Simulation summary

Crystal & Symmetry & System & Method & Remark & E_sol(Ir) vs. bulk Ir [eV] \\
\hline
Ta & Im-3m & Ir on Ta's site & r2SCAN meta-GGA & not checked against measurements & -2.04 \\